According to transition-state theory on RPBE, a single Cu adatom on the Al_0.75In_0.25 top layer of Al(111) (remark: not checked against measurements; the adatom is metastable, as it's lower once it enters or rearranges the surface; the added element's arrangement is assumed; the prefactor is assumed, and may be tenfold off) has an exchange frequency per pathway with a surface atom at 25 °C of 1.2e+07 s⁻¹, an exchange frequency per pathway with a surface atom at 100 °C of 2.2e+08 s⁻¹, an exchange frequency per pathway with a surface atom at 250 °C of 6.2e+09 s⁻¹ and an exchange frequency per pathway with a surface atom at 400 °C of 4.2e+10 s⁻¹.